Calculations on CuK5O2Po [P4/mmm, #123] with r2SCAN+rVV10 yield an electron effective mass mn* (density of states) of 1.2 mₑ, a NC (300 K) of 3.1e+19 per cm³, a spacing of the two lowest CBs of 1.46 eV, an effective hole mass of 5.3 mₑ, a hole density-of-states effective mass of 8.2 mₑ and an effective density of states at the valence band edge at room temperature of 5.9e+20 per cm³. With r2SCAN+rVV10, we obtain for Ce2Rb2S6U [C2/m, #12] an electron effective mass mn* (density of states) of 7.8 mₑ, a NC (300 K) of 5.5e+20 per cm³, an energy offset of the next same-spin conduction band of 0.18 eV, a hole density-of-states effective mass of 25 mₑ, an effective density of states at the valence band edge at room temperature of 3.1e+21 per cm³ and an E(VB) − E(VB−1) in the spin channel of the valence-band maximum of 0.02 eV. Calculations on Ca2F8NaV [Cmmm, #65] with r2SCAN+U yield an electron effective mass mn* (density of states) of 23 mₑ, a NC (300 K) of 2.7e+21 per cm³, an energy offset of the next same-spin conduction band of 1.75 eV, an energy separation to the opposite-spin conduction band minimum of 1.25 eV, an effective hole mass of 47 mₑ and a hole density-of-states effective mass of 16 mₑ. With r2SCAN meta-GGA, we obtain for pyrite-type CoPS an electron effective mass mn* (density of states) of 9.4 mₑ, a NC (300 K) of 7.3e+20 per cm³, a spacing of the two lowest CBs of 0.00 eV, an effective hole mass of 0.55 mₑ, a hole density-of-states effective mass of 2.9 mₑ and an effective density of states at the valence band edge at room temperature of 1.2e+20 per cm³.